r2SCAN+rVV10 run on one H atom on free-standing graphene with a divacancy rebuilt as three pentagons and three heptagons (remark: barely checked against measurements) finished: binding energy (at its deepest site, against the free atom, positive if bound) = 2.65 eV, energy relative to ½ H2 (at its deepest site) = -0.33 eV, energy relative to an adatom on the pristine sheet (at its deepest site) = -1.80 eV